Computed values

Cd3Sn2SeTe4 (I4/mmm); mBEEF; mean density of states in a window of roughly ±0.4 eV centred on EF: 0.196 states/eV per atom
Au5In2Sb2 (P-3m1), (11-20) surface, 4.1 Å film; HSE; calculated band gap Eg: 0.00 eV
Cu7Ag (Fmmm), Li(Ag) center, 1 out of 4; vdW-DF2; mean density of states in a window of roughly ±0.4 eV centred on EF: 0.311 states/eV per atom
In5AsSb4 (C2/m), neutral In-on-Sb antisite (site 1 of 2), 30-atom cell, from the pure elements; HSE (remark: doubtful: it includes the strain energy of another functional's geometry); defect formation energy: -0.03 eV
ordered Zr2.5Ti0.5Zn2 (P4/mmm), (1 1 0) slab, 9.2 Å thick film; HSE12 (remark: doubtful: it includes the strain energy of another functional's geometry); γ_surf: 1.80 J m-2
Y3AuZn2Al2Ga (Amm2); GGA-PBEsol; average volume per atom: 19.7 Å³ per atom
TiNbAu (P4/nmm); rMS-RPBEl; mean density of states in a window of roughly ±0.2 eV centred on EF: 0.905 states/eV per atom
Al2InNAs2 (P3m1); GGA-PBEsol; enthalpy of formation: -0.30 eV atom⁻¹